cubic La-Mg-Zn compound La4MgZn3 in Im-3m, No. 229 | r2SCAN | near-Fermi-level density of states (DOS, window half-width ≈ 0.4 eV) 0.939 states/eV per atom | VRH shear modulus G 24.79 GPa | Young's modulus E in the Hill approximation 62.64 GPa | highest zone-center phonon frequency of the computed cell 226.2 cm^-1 | mixing energy relative to LaZn and LaMg in the Pm-3m structure 25.26 meV/atom | Poisson's ratio (Voigt–Reuss–Hill average) 0.263
orthorhombic tungsten hafnium oxide WHfO4 in Pmmm, No. 47 | r2SCAN | near-Fermi-level density of states (DOS, window half-width ≈ 0.4 eV) 0.482 states/eV per atom
CuAl2-type CrSb2 (101) surface, 4.2 Å thick layer | PBEsol | near-Fermi-level density of states (DOS, window half-width ≈ 0.4 eV) 0.596 states/eV per atom | spin polarization near E_F 29.69 % | largest single-site spin moment (m_max) 3.527 μ_B
tetragonal TiHf2C2N in I4mm, No. 107, Zr substituting for Hf (Zr_{Hf}) (next to 2 C and 4 N), 1 out of 10 | PBEsol | near-Fermi-level density of states (DOS, window half-width ≈ 0.4 eV) 0.237 states/eV per atom
trigonal Ti2Se2STe in P3m1, No. 156 | PBE+D3(BJ) | near-Fermi-level density of states (DOS, window half-width ≈ 0.4 eV) 0.610 states/eV per atom | mixing energy relative to Ti2Se3Te and Ti2S3Te in the P3m1 structure 3.622 meV/atom
trigonal InSc5N5Sb in P3m1, No. 156 | PBEsol (remark: doubtful) | near-Fermi-level density of states (DOS, window half-width ≈ 0.4 eV) 0.195 states/eV per atom
orthorhombic Ti2Ta2NbVC6 in Amm2, No. 38 | PBEsol (remark: doubtful: it relaxed to a cell whose proportions differ from the given one's by over 8%) | near-Fermi-level density of states (DOS, window half-width ≈ 0.4 eV) 0.384 states/eV per atom
rhombohedral titanium carbide Ti4C3 in R-3m, No. 166, Hg substituting for Ti (Hg_{Ti}) (site 2 of 2), 1 out of 16 | optB88-vdW (remark: doubtful) | near-Fermi-level density of states (DOS, window half-width ≈ 0.4 eV) 0.583 states/eV per atom
fcc Cu | revPBE | near-Fermi-level density of states (DOS, window half-width ≈ 0.4 eV) 0.284 states/eV per atom
C14 ScOs2 | WC | near-Fermi-level density of states (DOS, window half-width ≈ 0.4 eV) 0.902 states/eV per atom
hexagonal molybdenum nitride MoN in P6_3/mmc, No. 194, W substituting for Mo (W_{Mo}) (site 2 of 2), 1 out of 16 | PBE | near-Fermi-level density of states (DOS, window half-width ≈ 0.4 eV) 0.418 states/eV per atom
rhombohedral hafnium zirconium carbide Hf2Zr2C3 in R3m, No. 160, Cl substituting for C (Cl_{C}) (site 3 of 3), with 8.33% chlorine | PBE | near-Fermi-level density of states (DOS, window half-width ≈ 0.4 eV) 0.449 states/eV per atom